Crystal	Theory	Remark	Shortest Co-Co distance [Å]	Shortest Co-O distance [Å]	Shortest O-O distance [Å]
O1-CoO2	rev-vdW-DF2	has imaginary modes; open d shells are described poorly without a U	2.805	1.867	2.463